{"compound": "MnPd14Cu", "space_group": "P4/mmm", "method": "PBEsol", "density of states N(E) averaged over approximately E_F ± 0.4 eV [states/eV per atom]": 1.376, "spin polarisation in the vicinity of the Fermi level [%]": 6.05, "maximum atom-resolved spin moment [Bohr magnetons]": 3.891}
{"compound": "Sb6SSe3Te5", "space_group": "P1", "system": "neutral Te self-interstitial, 30-atom supercell, elemental reference states", "method": "optB86b-vdW", "remark": "doubtful: it includes the strain energy of another functional's geometry", "E_f [eV]": 1.59}
{"compound": "YCo2Zn", "space_group": "R3m", "system": "(11-20) surface, 8.0 Å film", "method": "HISS", "remark": "doubtful", "E_vac − E_F [eV]": 3.74}
{"compound": "PdPtPTe3", "space_group": "C2/m", "method": "r2SCAN", "mass density [g cm⁻³]": 8.391, "average distance from each atom to its closest neighbor [angstrom]": 2.588, "a-axis lattice constant [angstrom]": 13.70, "unit-cell parameter b [angstrom]": 7.973, "c-axis lattice parameter [angstrom]": 5.185, "lattice angle β of the conventional cell [deg]": 90.15}